First-principles data

According to hybrid DFT (HSE06), a (11-20)-oriented slab of Pt2NiAg (t ≈ 8 Å, outermost Ag atoms replaced with Au) has a net moment of 0.48 μB per atom. At the hybrid DFT (HSE06) level, the (100) surface of Nb2Co2In in P4/mbm (3.5 Å film) shows a net moment of 0.64 μB per atom. At the DFT (PBEsol) level, CrMo2Au12 in I4/m shows a net moment of 0.46 μB per atom. According to hybrid DFT (HSE06), the (11-20) surface of FeCo3 in R-3m (7.4 Å film) has a net moment of 2.22 μB per atom. At the MGGAC level, MnCo2NiPt4 in Fmm2 shows a net moment of 1.30 μB per atom. According to BEEF-vdW, Cs2IrClBr5(1 0 0) in I4mm (3.7 Å thick layer) has a net moment of 0.11 μB per atom. According to DFT (LDA), the (100) surface of CoPtCu2 in I-4m2 (5.5 Å film) has a net moment of 0.54 μB per atom. According to hybrid DFT (HSE06), RhCo2Pt(1 0 0) in I-4m2 (7.4 Å thick layer) has a net moment of 1.50 μB per atom.